Simulation summary

We ran r2SCAN on HSE06 geometries on a H–N defect pair (H_i–N_O) in m-zirconium dioxide (charge -1, spin 1/2, on the O site with 3 Zr at a mean 2.09 Å, about C1 symmetry, nucleus: Zr with 7 O at 2.05 to 2.30 Å, 5.77 Å from the atom with the most spin) (remark: hardly checked against measurements for such a metal; this charge is never the stable one; the orbital term is left out, and may be large; the isotropic part lacks core polarization; in a test radical the isotropic part was over 25% off the all-electron value) and found that its ⁹¹Zr anisotropic hyperfine coupling constant b (A∥ = a + 2b) is 0.50 MHz.